Compound & Space group & System & Method & Remark & Result \\
\hline
low-density amorphous structure of InGaZnO$_4$ at 5.24 grams per cubic centimetre & - & In atom (bonded to 5 O at 2.06 to 2.24 Å), defect-free, quenched sample 7 & LAK on r²SCAN geometries & such values missed their lab check, which had only other elements; a learned potential made the glass & indium-115 quadrupolar coupling C_Q 236 MHz \\
cubic GaAs (gallium monoarsenide) & F$\bar{4}$3m & in tension along [110], other stresses relaxed & r2SCAN & - & elastic modulus E in the small-strain limit 121 GPa \\